First-principles data

[DFT (r2SCAN)] Np2Tc3Si4 (neptunium technetium silicide) in P21/c, monoclinic: 6d-projected local density of states at the Fermi level per eV per neptunium atom = 0.29, 5f-projected local density of states at the Fermi level per eV per neptunium atom = 0.77, 4d-projected local density of states at the Fermi level per eV per technetium atom = 0.68, 3p-projected local density of states at the Fermi level per eV per silicon atom = 0.13
[DFT (r2SCAN)] Li4Sm3HoSe8 (lithium samarium holmium selenide) in R-3m, rhombohedral: conduction-band effective mass = 0.52 mₑ
[r2SCAN+U] Zn2NiWO6 (zinc nickel tungsten oxide) in P21/c, monoclinic: Ni-projected spin moment magnitude from a calculation with spin-orbit coupling = 1.69 Bohr magnetons
[r2SCAN+rVV10] Cs4RbH5 (cesium rubidium hydride) in R-3m, rhombohedral: m*_DOS (electrons) = 1.1 mₑ, effective density of states in the conduction band at 300 K = 3e+19 cm⁻³, energy separation between the two lowest conduction bands = 0.30 eV, hole effective mass m_h* = 0.87 mₑ, DOS effective mass m*_DOS (holes) = 1.5 mₑ, effective valence band density of states (300 K) = 4.6e+19 cm⁻³